Au$_4$GaSn$_3$Sr$_2$ [P$\bar{4}$m2, #115] by r2SCAN => mass density 9.54 g/cm3
CrNi$_2$Pd$_6$ [Fmmm, #69] by r2SCAN => mass density 10.7 g/cm3
Sr(BrO3)2·H2O [C2/c] by r2SCAN => mass density 3.80 g/cm3 [measured: density 3.773 g/cm³]
As$_2$LaNi$_2$ [I4/mmm, #139] by r2SCAN => mass density 7.80 g/cm3